Computed values

Q: What does PBEsol give for tetragonal BaZnGa2Si (barium zinc gallium silicide) in I-4m2, #119?
A: The density of states within about 0.2 eV of the Fermi level is 0.293 states/eV per atom, the Drude plasma energy (mean over directions) is 3.911 eV, the Drude plasma energy (in the basal plane) is 4.381 eV, the Drude plasma energy (along c) is 2.736 eV, the resistivity times mean free path, ρλ (mean over directions) is 21.31 10⁻¹⁶ Ω m² and the resistivity times mean free path, ρλ (in the basal plane) is 17.49 10⁻¹⁶ Ω m².

Task: estimate the PBEsol result for orthorhombic Pt-Au-Cu-Zn compound PtAuCuZn in Pmmm, #47.
Answer: density of states within about 0.2 eV of the Fermi level 0.187 states/eV per atom, mean Fermi velocity 7.640 10⁵ m/s, shear modulus (Hill average) 69.36 GPa, Young's modulus (Hill average) 185.4 GPa, Drude plasma energy (mean over directions) 5.863 eV and resistivity times mean free path, ρλ (mean over directions) 14.86 10⁻¹⁶ Ω m²

Q: What does LDA give for tetragonal Au3SnSb2 (gold tin antimonide) in I4/mmm, #139?
A: The density of states within about 0.2 eV of the Fermi level is 0.423 states/eV per atom.

Q: What does PBEsol give for hcp Cd (remark: doubtful: it relaxed to a cell whose proportions differ from the given one's by over 8%)?
A: The density of states within about 0.2 eV of the Fermi level is 0.281 states/eV per atom, the mean Fermi velocity is 11.82 10⁵ m/s, the Drude plasma energy (mean over directions) is 8.103 eV, the Drude plasma energy (in the basal plane) is 7.565 eV, the Drude plasma energy (along c) is 9.085 eV and the resistivity times mean free path, ρλ (mean over directions) is 10.76 10⁻¹⁶ Ω m².

Q: What does optB88-vdW give for tetragonal Sr2CuZnO4 (strontium copper zinc oxide) in P4/mmm, #123 (+2% (001) biaxial strain)?
A: The density of states within about 0.2 eV of the Fermi level is 0.092 states/eV per atom.

Q: What does LAK give for RuTiAl in I4mm (+4.5% shear strain between [110] and [001])?
A: The density of states within about 0.2 eV of the Fermi level is 0.377 states/eV per atom, the mean Fermi velocity is 2.739 10⁵ m/s, the spin polarisation near the Fermi level is 28.57 % and the largest spin moment on one atom is 0.627 μB.

Task: estimate the HSE06 result for tetragonal YCo2P2 (yttrium cobalt phosphide) in I4/mmm, #139.
Answer: density of states within about 0.2 eV of the Fermi level 0.218 states/eV per atom, spin polarisation near the Fermi level 7.85 % and largest spin moment on one atom 1.056 μB

Q: What does MS-B86bl give for orthorhombic Ti-Pb compound Ti3Pb in Cmcm, #63?
A: The density of states within about 0.2 eV of the Fermi level is 0.994 states/eV per atom.

Q: What does r²SCAN+SOC give for rhombohedral Sb3Se2 in R-3m, #166?
A: The density of states within about 0.2 eV of the Fermi level is 0.595 states/eV per atom.

Task: estimate the OFR2 result for Heusler MgNi2Sb.
Answer: density of states within about 0.2 eV of the Fermi level 0.414 states/eV per atom and mean Fermi velocity 6.323 10⁵ m/s

Task: estimate the PBEsol result for Pd5Sn in R32.
Answer: density of states within about 0.2 eV of the Fermi level 0.639 states/eV per atom, shear modulus (Hill average) 51.84 GPa, Young's modulus (Hill average) 142.4 GPa, elastic constant C11 271.3 GPa, elastic constant C12 167.1 GPa and elastic constant C13 131.4 GPa

Q: What does AM05 give for tetragonal Ti-Rh compound Ti2Rh in I4/mmm, #139 (remark: doubtful: the average over energy may be far from the value at the Fermi level itself, and can even change the other way)?
A: The density of states within about 0.2 eV of the Fermi level is 0.483 states/eV per atom.

Task: estimate the HSEsol result for In4NP3 in R3m (+2% biaxial strain in the (0001) plane) (remark: doubtful: the average over energy may be far from the value at the Fermi level itself, and can even change the other way).
Answer: density of states within about 0.2 eV of the Fermi level 0.029 states/eV per atom

Q: What does HSEsol give for VIr in P21/m (on the lattice of NbIr)?
A: The density of states within about 0.2 eV of the Fermi level is 0.658 states/eV per atom and the mean Fermi velocity is 4.146 10⁵ m/s.

Task: estimate the HSE06 result for TaMoCN in R3m.
Answer: density of states within about 0.2 eV of the Fermi level 0.264 states/eV per atom and mean Fermi velocity 7.267 10⁵ m/s

Task: estimate the r²SCAN+rVV10 result for hexagonal Zr3CuPtNiAl3 in P-6, #174 (remark: doubtful: the average over energy may be far from the value at the Fermi level itself, and can even change the other way).
Answer: density of states within about 0.2 eV of the Fermi level 0.471 states/eV per atom